First-principles data

crystal & space group & case & measured & theory & remark & result \\
\hline
hexagonal ZnTe(10-10) & P6_3mc & 7.4 Å thin film & ZnTe (cubic, F-43m): electron affinity = 3.5 eV & PBE0@PBE & - & electron affinity (EA) 2.72 eV \\
Mg1 O3 Zn2 & - & slab model of the (010) surface, thickness ≈ 15 Å, indexed as {110} in the underlying cubic cell, Cd substituted for the outermost Zn & - & r2SCAN & - & IP 5.46 eV \\
Ir1 Mo2 O8 Ti1 & P2/m & - & - & RPBE & doubtful: it includes the strain energy of another functional's geometry & ΔE_f -1.67 eV atom⁻¹ \\
C3 Hf1 Nb1 Ta1 & Imm2 & - & - & PBEsol & - & ΔE_f -0.80 eV atom⁻¹ \\
Hf3 S2 Se2 Te2 & C2 & - & - & vdW-DF-cx & doubtful: it includes the strain energy of another functional's geometry & ΔE_f -1.27 eV atom⁻¹ \\
C2 Ti1 Zr1 & R-3m & P_C, doped with 25% phosphorus & - & WC & - & density of states within about 0.4 eV of the Fermi energy 0.219 states/eV per atom \\
YMnAs2 & P4/nmm & (100) surface, 5.8 Å film & - & PBE & - & density of states within about 0.2 eV of the Fermi energy 0.618 states/eV per atom; spin polarisation near the Fermi level -34.59 %; largest atomic spin magnetic moment 2.785 Bohr magnetons \\
Al1 Cu2 Ga1 S4 & I-4 & neutral Va_Cu (site 2 of 2), +2.25% biaxial strain in the (001) plane, 32-atom supercell & - & PBE+D3(BJ) & doubtful: the moment doesn't fit the electron count, so bands are partly filled on this k-mesh & cell spin magnetic moment 0.884 Bohr magnetons; largest atomic spin magnetic moment 0.084 Bohr magnetons \\
2H-SiC(11-20) & P6_3mc & 9.2 Å film with H-terminated surfaces & bulk SiC (3C, F-43m): smallest direct gap = 6.0 eV (298 K) & HSE06@PBE & - & calculated E_g (direct) 3.819 eV \\
Al3 In1 P4 & Cm & - & - & GLLB-SC & - & calculated band gap E_g 2.80 eV \\
Ga3 In1 Se4 & P3m1 & neutral Va_In, supercell size: 32 atoms & - & PBEsol+D3 & doubtful: the moment doesn't fit the electron count, so bands are partly filled on this k-mesh & cell spin magnetic moment 0.769 Bohr magnetons; largest atomic spin magnetic moment 0.116 Bohr magnetons \\
3C-GaP(110) & - & 9.7 Å thin film & bulk GaP (F-43m): smallest direct gap = 2.77 eV (E0 transition) & HSE06@PBE & - & calculated E_g (direct) 2.410 eV \\
KCuH3 & I4/mcm & neutral H vacancy (1-fold site), 30-atom cell, from the pure elements & - & PET-OMat-S (machine-learned potential) & - & E_form 0.20 eV \\
β-FeB & - & - & saturation moment per atom = 0.56 μB (extrapolated to 0 K) & PBE & - & magnetic moment 0.58 μB per atom \\
O3 Pd1 Sr2(001) & Immm & 19.1 Å thin film & - & PBE & doubtful: it includes the strain energy of another functional's geometry & surface formation energy 0.59 J/m^2 \\
NiZnAl4 & I422 & (100) surface, 12.1 Å film & - & PBEsol & - & density of states within about 0.2 eV of the Fermi energy 0.445 states/eV per atom \\
Mg3ZnO4 & R-3m & neutral O interstitial, 32-atom cell & - & PBE & - & greatest distance moved by any host atom 0.635 Å \\
InGaSb2 & Cm & (010) surface, 11.4 Å film & - & PBEsol & - & surface formation energy 0.41 J/m^2 \\
Co1 Ir2(0001) & P-3m1 & 12.7 Å thin film & - & PBEsol & - & surface formation energy 2.23 J/m^2 \\
AlN & - & Ge substituting for Al in a sheet, 1 in 16 & - & SCAN & doubtful: the k-mesh, or the interpolation on it, may be too coarse & WF 2.37 eV \\
lacunar spinel V4GaS8(001) & F-43m & 9.8 Å thin film & - & PBE & - & average nearest-neighbour interatomic distance 2.303 Å; slab thickness d between the centres of the outermost atoms 7.679 Å; minimum interatomic distance 2.222 Å \\
P3 Sn1(10-11) & R-3m & 16.3 Å thin film & - & PBEsol & - & calculated band gap E_g 0.00 eV \\
Ge2Bi2InGaSe8 & - & sheet & - & PBE & doubtful & IP 5.38 eV \\
Al1 Cu2 Ga1 O4 & C2/m & neutral H_i, in-plane strain: +2.4% biaxial, plane: (10-10), cell size: 32 atoms, μ_i = μ_i(pure element) & - & SevenNet-0+D3(BJ) (machine-learned potential) & - & E_form 0.60 eV \\